DFT results

## gas-phase ion-pair formation e⁻ + Si(allyl)Me3 → Si(allyl)Me2⁺ + CH3⁻ + e⁻
r2SCAN-D4//ωB97X-D3(BJ) results
remark: not checked against measurements
thermochemical onset at 0 K: 9.63 eV

## borophosphosilicate glass with three B and two P to 14 Si (modelled as Si28B6P4O75), reaction B-O + NH3 → B-NH2 + H-O of one molecule with one B-O bond, at one 1.36 Å bond picked for a low product, with the attacked B bonded to 3 O, and the leaving O to 1 B and 1 Si at an angle of 149° to the bond, with the molecule beside it, before it reacts
r2SCAN+rVV10 results
remark: the glass is a bond-switching model
distance of the departing oxygen atom from the attacked boron atom: 1.43 Å
distance of the molecule's nitrogen atom from the attacked boron atom: 1.66 Å
interatomic distance between the reacting molecule's N and the migrating H: 1.02 Å
d(O_leaving–H_transferred): 2.80 Å

## ZnO (space group P63mc) with 1.39% Ga occupancy of the Zn sites (5.9×10²⁰ Ga atoms per cm³), neutral dopants in a periodic supercell, undoped r2SCAN lattice parameters, without SOC
LAK on r2SCAN geometries results
remark: not checked against measurements
EF relative to the CB edge: 0.833 eV

## zinc-blende SiGe (F-43m, No. 216), complex of oxygen in an interstitial position and hydrogen in an interstitial position, ordered alloy, lowest-energy configuration for each charge state
r2SCAN results
remark: not checked against measurements
trap level Et − Ev (+1/−1): 0.38 eV
linear pressure coefficient of ε(+1/-1) − E_VBM: -16 meV/GPa
pressure dependence of the (+1/-1) level depth below EC, d(EC − ET)/dP: -1 meV/GPa

## elementary step cyclo[CH(CH2CH3)CH2CH2CH2CH2]* → cyclo[C(CH2CH3)CH2CH2CH2CH2]* + H* on the Mo(110) surface
harmonic transition-state theory on optB88-vdW//rev-vdW-DF2 results
remark: the same calculation in rev-vdW-DF2 missed its lab check on barriers
log10 k_fwd (s⁻¹) at 200 °C: 3.8
log10 k_fwd (s⁻¹) at 300 °C: 5.2
log10 k_fwd (s⁻¹) at 400 °C: 6.2
log10(k_rev/s⁻¹) at 300 °C, per site at unit coverages: 4.4
reactive sticking coefficient at 300 °C (log10): -3.8

## TaCl5 (C2/m)
rev-vdW-DF2 results
remark: has imaginary modes
ω_max (no LO–TO splitting): 401 cm-1
E_ZPE: 0.033 eV/atom
molar vibrational entropy at 298 K (per mole of formula units): 220.2 J/(mol K)

## substrate-free Hf0.5Zr0.5O2 film 8 cation layers thick, cut parallel to the (112) plane of the tetragonal P42/nmc crystal, layered order with alternate Hf and Zr planes, 3.6 × 3.6 × 5.2 Å reference cell for indices, +3% biaxial lattice strain, no surface passivation
r2SCAN on r2SCAN+rVV10 geometries results
remark: not checked against measurements; it may have no barrier to the lower form; only metastable
surface energy γ (mean of both faces, relative to the equally strained crystal): 1.7 J m-2
energy difference ΔE relative to the undeformed monoclinic (P21/c) bulk crystal: 651.0 meV per cation
vacuum-level difference ΔE_vac between the two sides (absolute value): 0.00 eV

## AlN(0001), with NH2 on three in four of the top Al atoms and NH3 on the rest, after replacing 1.0 NH2 per nm² by F, 1.00 nm² cell
RPBE//r2SCAN+rVV10 results
remark: the polar slab has an unscreened field
vacuum-level shift ΔE_vac from the unmodified surface, with the slab-interior potential as reference: 0.36 eV